Calculated properties

CeF6²⁻ (aq), octahedral, S = 0
functional: B3LYP-D4/C-PCM with 12 explicit outer waters
d_avg(Ce–F): 2.186 angstrom
number of solute–outer water hydrogen bonds with the solute as donor: 0.00
number of H-bonds accepted from outer-shell waters: 7